DFT results

When Mn<sub>2</sub>Pd<sub>2</sub>Al [I4/mmm] is calculated with r2SCAN meta-GGA, the formation enthalpy is -0.58 eV per atom.
We ran r2SCAN meta-GGA on ScNi4Si3 [Cmc21] and found that its formation enthalpy is -0.65 eV per atom.